{"formula": "SnHg2ZnTe4", "sg": "P3m1", "xc": "DFT-HSE06", "E_form [eV/atom]": -0.26}
{"formula": "Zr3MoS4Se2Te2", "sg": "P1", "xc": "HSE06+D3(BJ)", "remark": "doubtful: it includes the strain energy of another functional's geometry", "E_form [eV/atom]": -1.18}
{"formula": "Pd5Ge7", "sg": "I4mm, no. 107", "xc": "SevenNet-l3i5 (machine-learned potential)", "E_form [eV/atom]": -0.33}
{"formula": "CsGaBr3", "sg": "C2/m, no. 12", "xc": "DFT-PBEsol", "E_form [eV/atom]": -1.39}
{"formula": "Au2AgCoIn2", "sg": "P-4m2, no. 115", "xc": "r²SCAN+rVV10", "remark": "not the ground state", "E_form [eV/atom]": 0.06}
{"formula": "K5CuO4", "sg": "C2/m, no. 12", "xc": "DFT-r2SCAN", "E_form [eV/atom]": -1.09}
{"formula": "trinickel silicide", "sg": "Fm-3m, no. 225", "expt.": "Ni3Si (Pm-3m): formation enthalpy = -149 kJ/mol (298 K)", "xc": "RPA@PBEsol", "remark": "doubtful: it includes the strain energy of another functional's geometry", "E_form [eV/atom]": -0.31}
{"formula": "GaAlPN", "sg": "P-4m2, no. 115", "xc": "DFT (LDA)", "remark": "doubtful: it includes the strain energy of another functional's geometry", "E_form [eV/atom]": -0.63}
{"formula": "Ag2In2SeTe3", "sg": "C2, no. 5", "xc": "optPBE-vdW", "E_form [eV/atom]": -0.29}
{"formula": "ordered MgP0.5As1.5", "sg": "Cmc21, no. 36", "xc": "r²SCAN+rVV10", "remark": "doubtful: it includes the strain energy of another functional's geometry", "E_form [eV/atom]": -0.31}
{"formula": "WVTiC3", "sg": "P-6, no. 174", "xc": "DFT-r2SCAN", "E_form [eV/atom]": -0.19}
{"formula": "AuAg5", "sg": "P4/mmm, no. 123", "xc": "mBEEF", "E_form [eV/atom]": -0.03}
{"formula": "Mg2RuGa", "sg": "P63/mmc", "xc": "vdW-DF2", "E_form [eV/atom]": -0.25}
{"formula": "Si5Sn", "sg": "P3m1", "xc": "DFT-r2SCAN", "E_form [eV/atom]": 0.11}
{"formula": "Ta2Nb2CN3", "sg": "Pmm2", "xc": "DFT-PBEsol", "E_form [eV/atom]": -1.08}
{"formula": "SrNiSnGe2", "sg": "I4mm, no. 107", "xc": "BLYP", "E_form [eV/atom]": -0.34}